Computed values

Crystal, Method, Shortest distance across [Å], Interface dipole [eV]
LiI (100) on cubic SrZrO3 (100), r2SCAN+rVV10, 1.90, 2.68
TiAl (001) on AgInO2 (01-12), r2SCAN+rVV10, 1.84, 0.314